r2SCAN+rVV10 gives CHF$_{3}$ adsorbate on a clean InP(110) substrate (molecular adsorption, coverage 0.68 nm⁻²) a shortest adsorbate–surface F–In distance of 2.65 angstrom, a largest Δr(C–F) upon adsorption of 0.031 angstrom and a largest Δr(C–H) upon adsorption of -0.001 angstrom.
r2SCAN on HSE06 geometries gives a fluorine–fluorine defect pair (F$_{O}$–F$_{O}$) in theta-Al$_{2}$O$_{3}$ (#12) (charge -1, spin 1/2, on the O site with 3 Al at a mean 1.83 Å and the O site with 3 Al at a mean 1.79 Å, about C1 symmetry, nucleus: O with 3 Al at 1.75 to 1.90 Å, 3.06 Å from the atom with the most spin) a ¹⁷O quadrupolar coupling constant C$_{Q}$ of 2.55 MHz and a net spin within the atom's Voronoi cell of 0.039 electrons.
r²SCAN predicts that the 12 In atoms in amorphous multicomponent oxide with In, Ga and Zn cations in a mole ratio of 1:3:2 (sample 8, generated by quenching, no defect introduced) (remark: not checked against measurements; a learned potential made the glass) has a site-averaged In 1s binding energy shift ΔE$_{B}$ neglecting final-state effects for the 4 atoms with a first coordination shell of 5 O, relative to the overall In average of -0.10 eV and a site-averaged In 1s binding energy shift ΔE$_{B}$ neglecting final-state effects for the 8 atoms with a first coordination shell of 6 O, relative to the overall In average of 0.05 eV.
harmonic transition-state theory on optB88-vdW//rev-vdW-DF2 predicts that the reaction Ir(C2H4)2(Cp)* → Ir(C2H4)2* + (Cp)* on Ir(111) precovered with 5.6 CO per nm² (slab cell with a surface area of 1.61 nm²) (remark: the same calculation in rev-vdW-DF2 missed its lab check on clean surfaces' barriers; DFT didn't follow the whole path; may be too fast, as any rise to the separated fragments isn't counted) has a decadic logarithm of the forward rate coefficient in s⁻¹ at 200 °C of 2.3, a decadic logarithm of the forward rate coefficient in s⁻¹ at 300 °C of 3.9 and a decadic logarithm of the forward rate coefficient in s⁻¹ at 400 °C of 5.0.
r2SCAN on HSE06 geometries gives Si on Zr's site next to a vacancy of O in monoclinic ZrO2 (P21/c) (charge +1, spin 1/2, on the O site with 3 Zr at a mean 2.09 Å, about C1 symmetry, nucleus: O with 1 Si at 1.70 Å and 3 Zr at 2.22 to 2.64 Å, 3.85 Å from the atom with the most spin) (remark: this charge is never the stable one) a ¹⁷O quadrupolar coupling constant C$_{Q}$ of -3.64 MHz and a net spin within the atom's Voronoi cell of 0.060 electrons.
PBEsol ΔSCF on HSE06 geometries predicts that an O atom (bonded to 2 Si at 1.62 to 1.64 Å with an angle of 133°; 2.6 Å from the defect's centre; 1.5 Å into the amorphous SiO2 from the interface) at interstitial H (charge 0; spin moment 1 μB; 0.1 Å into the Si from the interface) in a stack of SiO2 on Si(001) (model 2) (remark: atoms' shifts narrowly missed their lab check; one small model of the interface) has a ΔE$_{B}$^initial(O 1s) vs. the same atom without the defect of 0.03 eV and an O 1s ΔBE, final-state part (with defect minus without, same atom) of 0.12 eV.
LAK on r2SCAN geometries predicts that an O atom (bonded to 2 Ga and 1 Zn at 1.83 to 2.06 Å) in amorphous Ga-Zn oxide (Ga:Zn = 1:1) (defect-free, quenched sample 6) (remark: such values missed their lab check; a learned potential made the glass) has a ¹⁷O quadrupolar coupling constant C_Q of 4.91 MHz.
LAK on r2SCAN geometries gives a Zn atom (bonded to 4 O; 2.97 Å from the defect) at an O vacancy (charge +2; the missing O was bonded to 2 In and 2 Zn; nearest metals In at 2.4 Å, In at 2.7 Å, Zn at 2.7 Å, Zn at 2.7 Å and Zn at 2.7 Å) in amorphous oxide of In and Zn in the atomic ratio 1:1 (remark: such values missed their lab check; a learned potential made the glass) a C_Q (e²qQ/h) of ⁶⁷Zn of 23.5 MHz.
HSE06 on r2SCAN+rVV10 geometries gives a free-standing (001) film of 6 cation layers cut from tetragonal (P42/nmc) HfO2 (indexed on a 3.6 × 3.6 × 5.2 Å cell, at +3% biaxial strain, bare) (remark: not checked against measurements; it may have no barrier to the lower form; only metastable; the k-mesh can miss a band edge) an average bulk-based EA of the two surfaces of 2.69 eV.
r²SCAN gives Pt migration by the vacancy mechanism in MoP (P-6m2) (on P's site, paired with a vacancy of P) (remark: not checked against measurements; activation energies built on it missed their lab check) an E$_{m}$ in the (001) plane of 1.74 eV, an upper bound on the migration barrier for three-dimensional diffusion of 3.54 eV and a highest saddle-point energy for solute jumps, relative to the most stable solute–vacancy pair of 1.39 eV.
HSE06 on r2SCAN geometries predicts that a Zn atom (bonded to 3 O; 3.79 Å from the defect) at interstitial H (charge -1; as H on metal; nearest metals Ga at 1.6 Å, Zn at 2.1 Å, Zn at 2.8 Å, Ga at 2.9 Å and Zn at 3.5 Å) in amorphous Ga-Zn oxide (Ga:Zn = 2:1) (remark: such values missed their lab check; a learned potential made the glass; usually not the lowest form at this charge; includes a lasting rearrangement of the glass) has a C_Q (e²qQ/h) of ⁶⁷Zn of 59.6 MHz.
ωB97M-V/SMD//B3LYP-D4 predicts that the intermediate in the aqueous cleavage of the Si-O bond of Si(CH3)(OH)2-OSiH3 (a cluster model of a low-k organosilicate) by water (6 further explicit waters, in pure water, associative path; at this point: adduct) has a Wiberg bond index (WBI) for the Si-O bond to the departing group of 0.46, an IAO partial charge of the central Si of 1.77 e and an IAO charge on the leaving O of -1.01 e.
harmonic transition-state theory on r2SCAN+rVV10//rev-vdW-DF2 predicts that cleavage of hydrogen from surface-bound CH$_{2}$N, with HCN and H both staying adsorbed, on NiAl(100) terminated by aluminum (remark: the same calculation in rev-vdW-DF2 missed its lab check on barriers; the barrier may be too low, as DFT didn't follow the whole path) has a decadic logarithm of the forward rate coefficient in s⁻¹ at 200 °C of 7.4, a decadic logarithm of the forward rate coefficient in s⁻¹ at 300 °C of 8.4, a decadic logarithm of the forward rate coefficient in s⁻¹ at 400 °C of 9.1 and a log10 of the site-normalized backward rate constant in s⁻¹ at unit coverages, 300 °C of 5.4.
G0W0@ωB97X-D3(BJ)//ωB97X-D3(BJ) predicts that gaseous Au(PF3) (name: (trifluorophosphine)gold) (remark: not checked against measurements) has an electron binding energy of occupied level 7, numbered downward from the highest with degenerate levels taken together of 14.8 eV, an electron binding energy of occupied level 8, numbered downward from the highest with degenerate levels taken together of 15.2 eV, an electron binding energy of occupied level 9, numbered downward from the highest with degenerate levels taken together of 16.6 eV, an electron binding energy of occupied level 10, numbered downward from the highest with degenerate levels taken together of 17.0 eV, an electron binding energy of occupied level 11, numbered downward from the highest with degenerate levels taken together of 18.1 eV and an electron binding energy of occupied level 12, numbered downward from the highest with degenerate levels taken together of 19.4 eV.
r2SCAN+rVV10 predicts that the etch step (*NH)(*O)SiF2 + HF(g) + H2O(g) → (*NH)SiF3 + *OH + H2O(g) (HF breaking the Si-O back bond, with H2O as the proton's relay; once the site has reacted with 1 HF) on a-Si$_{2}$N$_{2}$O with coverages of 1.7 nm⁻² for NH$_{2}$, 3.4 nm⁻² for OH and 3.4 nm⁻² for NH (at the Si initially bonded to F at 1.58 and 1.60 Å, O at 1.62 Å and N at 1.68 Å, breaking its 1.62 Å bond, 1.18 nm² cell) (remark: its edge-sharing tetrahedra may be unusually reactive; one patch of a glass that a learned potential made; one site of one small amorphous model; the surface is metastable, as it has a lower form) has a computed gap between the highest occupied and lowest unoccupied levels of the thin slab, surface states included, after the step and loss of any gaseous product of 4.41 eV.
PBEsol on rescaled r2SCAN geometries gives cleavage on the (110) plane of PbSe (Fm-3m) (cut between atomic planes 2.18 Å apart, with Pb and Se outermost on both sides) (remark: not checked against measurements) a Griffith work of fracture after relaxation in a 1×1 in-plane cell (both fracture surfaces together) of 0.882 J/m², a rigid decohesion energy (sum over both surfaces, no relaxation) of 1.143 J/m² and a maximum traction under rigid separation (estimated at the r2SCAN peak-traction opening) of 7.23 GPa.
rev-vdW-DF2 gives solid Cd2(S2CNEt2)4 (P21/c phase, molecular solid, 2 formula units in each primitive cell) (remark: this method missed its lab check on differences between like compounds; melting and decomposition are ignored; this method overstates metal-organics' vapor pressures, on average over tenfold; this functional's sublimation energies depend on the pseudopotentials) a log10 of the vapor pressure in Pa at 200 °C of 0.1.
r2SCAN+rVV10 with HSE06 band edges predicts that sodium at the zinc position in ZnMgSe$_{2}$ (#115) (alloy with an ordered atomic arrangement) (remark: this method missed its lab check on levels) has a zero-phonon transition energy for electron capture by the q = 0 defect of 2.27 eV, a Franck–Condon relaxation energy on electron trapping by the 0 charge state of 0.45 eV, an average phonon energy ⟨ħω⟩ for electron trapping at a defect of charge 0 of 27 meV, a HR factor S, lower limit (e⁻ capture, charge state 0) of 16.7, a classical barrier height E$_{b}$ for radiationless electron capture at defect charge 0 of 1.84 eV and a free-to-bound emission linewidth at room temperature (electron capture in charge state 0) of 0.37 eV.
rev-vdW-DF2 gives RuCl2(CO)3 on Cl-precovered Ru(0001) (3.9 Cl/nm²) (surface cell area 1.02 nm²) (remark: the layer rearranges into a higher form than its reference, and a lower one may exist) a net atoms-in-molecules (AIM) charge of the adsorbate of -0.82 e, an adsorption-induced work function change of 0.39 eV and a highest-frequency harmonic mode of the adsorbate of 2032 cm-1.
r²SCAN gives aluminum at the germanium position in alpha-quartz GeO$_{2}$ (#152) (overall spin moment 2 μB when the defect charge is +1, 1 μB when it is 0, metastable arrangement when it is +1) (remark: one charge would lose its carrier to a band; from an extrapolated curve; such barriers missed their lab check, and real ones can be far lower) a classical thermal barrier for hole capture from the 1D configuration-coordinate model, starting charge state 0 of 0.15 eV and a non-radiative hole-capture barrier by Marcus theory, starting from charge state 0 of 0.16 eV.
RPBE on r2SCAN geometries gives diffusion of interstitial zinc in Mo$_{2}$C (#60) (setting with a shortest and b longest) (remark: not checked against measurements) a migration barrier E$_{m}$ (∥ [001]) of 1.40 eV, an E$_{m}$ (3D) of 2.37 eV and a transition-state solution energy of Zn, highest saddle, vs. elemental bulk Zn of 5.88 eV.
harmonic transition-state theory on r2SCAN+rVV10//rev-vdW-DF2 gives Co(tmeda)Cl$_{2}$(ads) + SiCl$_{3}$(ads) → Co(tmeda)Cl(ads) + SiCl$_{4}$(ads) on CoSi$_{2}$(110) with mixed Co/Si termination (tmeda: tetramethylethylenediamine) (remark: the same calculation in rev-vdW-DF2 missed its lab check on barriers; only an estimate, as no saddle converged; further bonds break past the saddle) a log10 of the site-normalized backward rate constant in s⁻¹ at unit coverages, 300 °C of 13.1.
PBEsol on HSE06 geometries gives a silicon–carbon defect pair (Si$_{Hf}$–C$_{O}$) in ZrHfO$_{4}$ (#7) (polar orthorhombic phase, Hf and Zr in alternate (001) planes, charge +1, spin 1/2, on the O site with 2 Hf and 1 Zr at a mean 2.11 Å, about C1 symmetry, nucleus: Si with 3 O at 1.65 to 1.70 Å and 1 C at 1.85 Å, part of the defect, 1.85 Å from the atom with the most spin) a net spin within the atom's Voronoi cell of 0.031 electrons.
r²SCAN gives a hydrogen interstitial in 2H-MoS$_{2}$ (#194) (N↑ − N↓ equivalent to 0 μB at q = +1 and 1 μB at q = 0) (remark: this method missed its lab check) a (+/0) thermodynamic transition level above the valence band edge of 0.66 eV and a (+/0) thermodynamic transition level below the conduction band edge of 0.33 eV.